rev-vdW-DF2 run on loss of one Br atom from adsorbed MoO2Br2 to the surface, forming MoO2Br* and Br*, on Si-terminated Mo5Si3(110) (remark: the barrier may be too low, as DFT didn't follow the whole path; it probably has a faster way to split) finished: TS Mo···Br distance (bond cleavage) = 3.34 Å, ν‡ (magnitude of the imaginary frequency, fixed slab) = 24 cm⁻¹, net Bader charge of the adsorbate at the transition state = -1.93 e, zero-point vibrational energy correction to the forward reaction barrier = -0.04 eV